Calculated properties

* α-cristobalite SiO2(101) with 4.9 NH2 per nm², band of the C-C stretch of CH3 bonded to C (mixed with the N-C stretch of CH3 bonded to N; 2 modes per cell) at the reacting site after the step N-H* + Hf(NEtMe)4 → N-Hf(NEtMe)3* + HNEtMe, 1.6 nm² cell: rev-vdW-DF2 (remark: such values missed their lab check in r2SCAN+rVV10; one of several forms of this termination; the product may have lower forms) intensity-weighted average harmonic wavenumber 999 cm-1
* diamond cubic elemental silicon, boron on a lattice site adjacent to the fluorine interstitial (B_Si–F_i), charge 0, C1 but nearly Cs symmetry, local vibrational mode: the 2nd highest of 4, shared by the defect's B and F: r²SCAN harmonic wavenumber 627 cm-1, harmonic vibrational frequency (64-site supercell, single k-point) 638 cm-1, harmonic wavenumber ν̃ after ¹¹B → ¹⁰B isotope substitution of the defect boron atom 648 cm-1, wavenumber ν̃ in the harmonic approximation (Si-30 replacing one Si-28 atom 2.08 Å away from the defect's B) 625 cm-1